DFT results

A neutral Ag vacancy (next to 12 Ag) in Ag7Al [C2/m] (32-atom cell) was studied in HSE06, where its electronic density of states near the Fermi level (within about 0.4 eV) equals 0.256 states/eV per atom.